First-principles data

Calculations on the point defect H(i) in zinc(II) selenide (charge -1, C2v symmetry) with HSE06 at r²SCAN's lattice (remark: the structure may be metastable in r2SCAN) yield a mean bond length d_H–Zn from the defect H to its 2 nearest Zn atoms (64-atom host supercell, 1×1×1 k-mesh) of 1.764 Å.